Computed values

At the PET-MAD-S 1.6 (machine-learned potential) level, Al2ZnSc3 in P4/mmm, No. 123 shows a formation energy of -0.48 eV/atom.

At the PET-OMAD-S (machine-learned potential) level, ZnAu3 in I4/mmm, No. 139 shows a formation energy of -0.14 eV/atom.

At the r2SCAN+D3(BJ) level, SiBiSe3 in P-31m shows a formation energy of -0.48 eV/atom.

At the PBEsol level, NbIrGe in P-6m2 shows a formation energy of -0.60 eV/atom.

According to PBEsol, GaPrSe2 in Pm, No. 6 has a formation energy of -1.32 eV/atom.

At the LDA level, Sn2GeSi in C2/m, No. 12 shows a formation energy of 0.09 eV/atom.

At the PET-MAD-S 1.6 (machine-learned potential) level, Zn2Ca2AsS2Cl in Imm2, No. 44 shows a formation energy of -1.36 eV/atom.

At the r2SCAN level, NiCr2SnO6 in R3 shows a formation energy of -1.96 eV/atom.